{"formula": "Si: the Si(001) surface with 1 F added and 3 Si removed, structure 58c19a", "xc": "PBEsol", "E − E_initial [eV]": -0.57}
{"formula": "HfO2: polar orthorhombic HfO2 with 1 N added and 3 O removed, in charge state −1, structure eed1de", "xc": "PBEsol", "E − E_initial [eV]": -0.56}